* SrAsH (R3m, rhombohedral), biaxially strained by -0.75% in the (0001) plane: HSE06 hybrid DFT onset energy of strong light absorption (abs. coeff. 10/μm) 2.564 eV, R at 589 nm 22.68 %, 589 nm refractive index 2.819, extinction coefficient κ (λ = 589 nm) 0.001, 193 nm refractive index 2.333, extinction coefficient κ (λ = 193 nm) 1.415
* RuCo₃Rh₈Mo₄ (Cm, monoclinic): BEEF-vdW magnetization M 0.18 μ_B/atom